First-principles data

transition-state theory on PBEsol with r2SCAN+rVV10's prefactor run on lone Mo ad-atom on Ag(110) (remark: the same calculation in r2SCAN+rVV10 missed its lab check on barriers; the adatom is metastable, as it's lower once it enters or rearranges the surface; the prefactor is assumed, and may be tenfold off) finished: exchange rate per path with a surface atom at 25 °C = 2e+09 s⁻¹, exchange rate per path with a surface atom at 100 °C = 8.7e+09 s⁻¹, exchange rate per path with a surface atom at 250 °C = 4.7e+10 s⁻¹, exchange rate per path with a surface atom at 400 °C = 1.2e+11 s⁻¹
DFT-PBEsol run on silicon-alloyed rutile TiO2 containing 1 Si in place of Ti per 8 formula units, film orientation (110), coherent with IrO2 substrate, space group Cm (No. 8), ideal rutile basis with a ≤ b, single domain, temperature 0 K, constant strain (remark: the same calculation in r2SCAN+rVV10 missed its lab check; for one orientation of the dopants; the cell is polar, so this may be a frozen ferroelectric's response; undoped rutile TiO2 comes out much too soft) finished: average static dielectric constant = 53.7, static dielectric constant ε_s normal to the film plane = 60.9, static ε_r (E ∥ a) = 58.9, static ε_r along b = 58.9, static permittivity parallel to the c axis = 43.2
r2SCAN+rVV10//rev-vdW-DF2 run on Ir(cod) adsorbed on Ir(111), cod: 1,5-cyclooctadiene (remark: the same calculation in rev-vdW-DF2 missed its lab check) finished: formation energy relative to Ir(s), CH4(g) and H2(g) = 7.26 eV
r2SCAN+rVV10 run on hydroxylated m-HfO2(-111) (2.3 terminal OH and 2.3 μ-OH per nm²), band of the Hf-O stretch of OH bonded to Hf (one mode per cell) at the reacting site before the step (O)2HfCl2* + H2O → (O)2HfCl(OH)* + HCl (earlier: HfCl4 binds at O-H and loses Cl as HCl, then the grafted group loses Cl as HCl to another O-H), in-plane cell area of 1.3 nm² finished: d_avg of the bonds involved in the stretching mode = 1.988 Å, Cartesian IFC between the bonded atoms in the bond direction = 15.7 eV/Å²
rev-vdW-DF2//r2SCAN+rVV10 run on amorphous InGaZnO4 surface with an OH density of 6.9 nm⁻², reaction O-InCl2* + H2O → O-InCl(OH)* + HCl (co-reactant's ligand exchange; following O-H* + InCl3 → O-InCl2* + HCl; the grafted In is bonded to three O of the surface), A = 1.16 nm² per surface cell (remark: not checked against measurements; one patch of a glass that a learned potential made) finished: binding energy before reaction (negative if bound) = -0.97 eV, net reaction energy including product desorption, from separated reactants to separated products = 0.51 eV
DFT (r2SCAN) run on 4H-silicon carbide [P63mc], F-on-C substitution next to the O interstitial, 4H polytype, charge +1, Cs symmetry, atom: the defect's F, with 2 Si and 1 O as neighbours finished: highest single-atom vibrational wavenumber with all other atoms frozen = 525 1/cm, Einstein-oscillator wavenumber ν̃_E for one atom vibrating along its second-stiffest axis in an otherwise rigid lattice = 473 1/cm, single-atom vibrational frequency in the softest direction with all other atoms frozen = 275 1/cm
transition-state theory on CCSD(T)//PBE0-D3(BJ) run on the gas-phase reaction GaH2(SiH3) → GaH + SiH4 (remark: not checked against measurements) finished: log10 of the high-pressure-limit unimolecular rate constant k∞ in s⁻¹ at 200 °C = -4.5, log10 of the high-pressure-limit unimolecular rate constant k∞ in s⁻¹ at 300 °C = -1.5, log10 of the high-pressure-limit unimolecular rate constant k∞ in s⁻¹ at 400 °C = 0.5
DFT (r2SCAN) run on selenium-doped P6₃mc GaN with 2.08% substitution on the nitrogen sublattice (9.2×10²⁰ dopant atoms/cm³), neutral dopants in a periodic supercell, undoped r2SCAN lattice parameters (remark: not checked against measurements) finished: mean linear strain ε_lin if the fixed-cell constraint were released = 0.648 %, strain along the c axis if the cell were allowed to relax = 0.755 %, relative linear expansion perpendicular to c expected on cell optimization = 0.594 %, dopant-induced linear strain normalized to dopant density = 7.08 Å³, calculated lattice-strain contribution to the doping-induced band gap change = -0.136 eV
HSE06 on r2SCAN geometries run on ZnO (P63mc) with In on 2.08% of the Zn sites (8.8×10²⁰ cm⁻³), periodic array of neutral dopants, at the undoped r2SCAN lattice, no spin-orbit coupling (remark: this method missed its lab check) finished: m*_opt ∥ c (undoped host, rigid bands, same n) = 0.408 m_e, optical effective mass perpendicular to the c axis (undoped host, rigid bands, same electron concentration) = 0.425 m_e
r2SCAN+rVV10 run on 3-atom Mn cluster on the clean buckled-dimer Ge(100)-p(2×2) surface, lowest-energy isomer located, incl. any surface reaction (remark: may include a change of the surface itself; an atom lies within the surface; it reacts with the surface, and a lower structure may well be missing) finished: shortest intracluster Mn–Mn distance = 2.86 Å, nearest-neighbor distance to a surface Ge atom = 2.51 Å, Q_Bader of the cluster = 2.17 e, total Hirshfeld spin moment of the cluster = 4.5 Bohr magnetons, E_adh, frozen free-cluster reference (positive = bound) = 7.21 eV
rev-vdW-DF2//r2SCAN+rVV10 run on pristine (100) surface of TiN, reaction Mo(PhEt)2 → Mo(PhEt)* + PhEt* (Mo(PhEt)2 = bis(ethylbenzene)molybdenum), A = 1.16 nm² per cell (remark: r2SCAN+rVV10 missed its lab check on barriers; a structure isn't fully relaxed; from a constrained structure, not a true saddle) finished: ΔE‡ relative to the separated reactants = 0.21 eV
rev-vdW-DF2 run on OH on Se's site in free-standing monolayer 1T-ZrSe2 finished: most stable charge state for E_F at midgap = 1 e
optB88-vdW//r2SCAN+rVV10 run on bare Ru(0001) surface, acetylacetone (enol) adsorbed, A = 1.01 nm² per cell (remark: not checked against measurements) finished: E_ads of the molecule (negative = bound) = -1.52 eV
scalar-relativistic r2SCAN run on an isolated pair of neutral Cl and Pb atoms, lowest electronic state found, classical scattering by the repulsive part of the potential, by centre-of-mass energy (remark: not checked against measurements) finished: σ_m at 100 eV = 4.68 Å², σ_m at 300 eV = 2.85 Å², σ_m at 1000 eV = 1.53 Å², σ_m at 3000 eV = 0.778 Å²
DFT (r2SCAN) run on rock-salt tin arsenide (remark: not checked against measurements) finished: percentage Sn s character of the projected density of states at the Fermi level = 21 %, percentage Sn p character of the projected density of states at the Fermi level = 33 %, Sn d-orbital share of the PDOS at E_F = 1 %, percentage As s character of the projected density of states at the Fermi level = 4 %, percentage As p character of the projected density of states at the Fermi level = 40 %, As d-orbital share of the PDOS at E_F = 1 %
r2SCAN+rVV10//rev-vdW-DF2 run on SiI2CH3(ads) → SiICH3(ads) + I(ads) on Si-terminated PtSi(011) (axes b < a < c) (remark: the same calculation in rev-vdW-DF2 missed its lab check; no saddle, as the path falls straight to the products) finished: E_a along the proposed path (from the adsorbed reactant) = 0.23 eV
RPBE run on a 2-atom W cluster on Cu(111), lowest form found, unreacted with the surface (remark: the same calculation in r2SCAN+rVV10 missed its lab check) finished: energy gain per atom on clustering of isolated adatoms (positive if clustering is favorable) = 1.59 eV, energy required to detach a single atom from the cluster onto the bare surface as an isolated adatom = 3.18 eV, ΔE per atom relative to bulk metal = 3.44 eV, average energy per atom needed to remove all atoms of the cluster from the surface to vacuum as free atoms = 4.21 eV
r2SCAN+rVV10 run on anatase cell of 8 TiO2 units with 2 La and 1 W occupying Ti positions, most favorable arrangement found, no external stress (remark: this method missed its lab check; the rutile cell is partly reconstructed; the anatase cell is probably only metastable; the anatase cell is partly reconstructed; these methods wrongly put other TiO2 phases below rutile) finished: total energy with respect to the rutile phase = -116.9 meV per formula unit
rev-vdW-DF2 run on SiI2CH2CHCH2 adspecies on the Si termination of NiSi2(111) finished: shortest C-Si distance (adsorbate C, surface Si) = 1.95 Å, shortest Si-Si bond length at the adsorbate/surface interface = 2.34 Å, r_max(C–C), adsorbate-internal bonds = 1.57 Å, C–Si bond length in the adsorbate = 1.91 Å, Si–I bond length in the adsorbate = 2.50 Å
CCSD(T)//ωB97X-D3(BJ) run on gas-phase dissociative ionization e⁻ + AlMeI2 → AlI2⁺ + CH3 + 2 e⁻ (remark: not checked against measurements) finished: thermodynamic energy threshold E_thr at 0 K = 10.56 eV
DFT (r2SCAN) run on amorphous indium gallium zinc oxide with an atomic ratio of In:Ga:Zn = 1:2:1, O atom (bonded to 1 In, 1 Ga and 2 Zn; 3.75 Å from the defect) at interstitial H (charge +1; as a hydroxyl; nearest metals Zn at 2.4 Å, Zn at 2.5 Å, Zn at 2.7 Å, Ga at 3.1 Å and Ga at 3.1 Å) (remark: not checked against measurements; a learned potential made the glass; without the cell's charged background, about 0.2 eV higher per unit of positive charge; with the core hole its sign may differ) finished: O 1s binding energy shift without final-state effects, relative to the O average in the defect-free film = 0.24 eV, initial-state O 1s core-level binding energy shift relative to the same atom in the defect-free structure = 0.15 eV
r2SCAN+rVV10 run on bare W(110) surface, reaction HfCp(NMe2)3 → C11H22HfN3* + H* (by C-H scission; HfCp(NMe2)3 = (cyclopentadienyl)tris(dimethylamido)hafnium) at a full inhibitor layer of hexanethiol (bound by HexSH → C6H13S* + ½ H2; 6.1 per nm²), A = 1.48 nm² per cell (remark: not checked against measurements; from a constrained structure, not a true saddle; other bonds change too; the inhibitors move aside, over an unknown barrier) finished: ΔE‡ relative to the separated reactants = 10.93 eV, activation barrier relative to the adsorbed state = 11.37 eV, ΔE_TS, inhibited minus uninhibited surface, each at its best site = 14.14 eV
DFT (r2SCAN) run on Ge-doped monoclinic Hf0.5Zr0.5O2 (P21/c) with 6.25% of cation sites substituted, lattice-matched to the polar phase's (001) plane under +1% biaxial strain, own minimum-energy orientation, cation disorder from a single Hf15Zr15Ge2O64 SQS (remark: not checked against measurements) finished: orientationally averaged static dielectric constant, clamped cell = 19.0, static relative permittivity perpendicular to the film, strain fixed, long and twofold axes in-plane = 21.9, average high-frequency dielectric constant ε_∞ = 4.67, lowest principal static dielectric constant at constant strain = 16.0, intermediate principal static κ at fixed strain = 19.0, highest principal static relative permittivity at constant strain = 21.9
transition-state theory on HSE06-D3(BJ)//r2SCAN+rVV10 run on AlN(0001), with NH2 on three in four of the top Al atoms and NH3 on the rest, butylphosphonic acid adsorbed, 1.00 nm² cell (remark: not checked against measurements; the polar slab has an unscreened field) finished: k_B T² d ln k_des/dT for molecular desorption at 250 °C = 1.00 eV, log10(k_des/s⁻¹) for molecular desorption at 150 °C = 8.1, log10(k_des/s⁻¹) for molecular desorption at 250 °C = 10.4, log10(k_des/s⁻¹) for molecular desorption at 350 °C = 11.9, log10(k_des/s⁻¹) for molecular desorption at 450 °C = 13.0